First-principles data

| Compound | System | Theory | Remark | Nearest-neighbour Cl–Cu spacing (minimum) [Å] | Average Bader charge of the Cl solute atoms [e] | Average volume of the Voronoi polyhedra around the Cl solute atoms [Å^3] |
|---|---|---|---|---|---|---|
| Cl segregants at the asymmetric 52.2° Σ75 (3 -4 0)/(2 -11 10) grain boundary in fcc Cu | lowest arrangement found, 4.17 solute atoms per nm² | DFT-r2SCAN | the solute changed the boundary's structure | 2.24 | -0.59 | 17.7 |